{"compound": "amorphous phase of InGaZnO4 (3 K/ps quench)", "system": "O atom (bonded to 2 Ga and 1 Zn at 1.83 to 1.97 Å), melt-quench model no. 3, without defects", "method": "r2SCAN with semicore states", "remark": "such values missed their lab check; a learned potential made the glass", "¹⁷O NMR quadrupolar coupling parameter C_Q [MHz]": 5.92}